We ran r2SCAN+rVV10 on the reaction Zn(CH3)2(g) → ZnCH3* + CH3* (dissociative adsorption) at the two atoms of one dimer (bare As and bare As) on clean β2(2×4) reconstruction of GaAs(001) (upper dimer, 2.55 nm² supercell) and found that its product-state bond length of the newly formed Zn–As bond is 2.38 angstrom and its product-state bond length of the newly formed C–As bond is 1.99 angstrom.